At the DFT (LDA) level, HfTaSi2 [#166] shows a density of electronic states g(E) within roughly 0.4 eV on either side of the Fermi level of 0.488 states/eV per atom.
At the DFT (LDA) level, HfPtS2Se2 [Pm] (remark: doubtful) shows a hole effective mass (harmonic mean over directions) of 0.706 mₑ.
At the r2SCAN+D4 level, a CdZnSe2(11-20) slab [#156] (slab thickness = 4.1 Å) shows an ionization energy of 6.2 eV.
According to PBEsol+D3, Ga2TeSe [#160] has an atomic volume of 26 Å³ per atom.
According to DFT-PBE, lead on the silver site in Li4AgF5 [#166] (1 in every 4 substituted) has an a-axis length of 2.947 Å, a lattice constant c of 39.29 Å, an average nearest-neighbor distance at the 6-coordinate dopant site of 2.569 Å and a relative change in mean atomic volume of 2.647 %.
According to DFT-PBE, a titanium(II) selenide(001) slab [#62] (slab thickness = 12.3 Å) has a workfunction of 3.8 eV.
According to DFT (LDA), a WGeSi(100) slab [#107] (slab thickness = 8.2 Å) has a density of electronic states g(E) within roughly 0.2 eV on either side of the Fermi level of 0.562 states/eV per atom.
At the PET-MAD-S 1.6+D3(BJ) (machine-learned potential) level, Cd2ZnS3 [#5] shows a formation energy per atom of -0.9 eV atom⁻¹.